Computed values

## gaseous IrMeF2⁺, quartet, cation of: difluoro(methyl)iridium
ωB97M-V//ωB97X-D3(BJ) results
remark: the doublet is spin-contaminated, so the true gap may differ much
electronic energy of the doublet relative to the quartet: 0.35 eV

## gaseous IrCl3(OH), name: trichloro(hydroxo)iridium
B2GP-PLYP-D3(BJ)//ωB97X-D3(BJ) results
electronic energy of the doublet relative to the quartet: 0.17 eV

## gaseous TaF2, name: tantalum difluoride
PBE0-D3(BJ)//ωB97X-D3(BJ) results
remark: the doublet is spin-contaminated, so the true gap may differ much; a ground state's spin is unsure
electronic energy of the doublet relative to the quartet: 0.23 eV

## gaseous CoCl(CO)2⁺, quartet, cation of: dicarbonylchlorocobalt
B2GP-PLYP-D3(BJ)//ωB97X-D3(BJ) results
electronic energy of the doublet relative to the quartet: 0.50 eV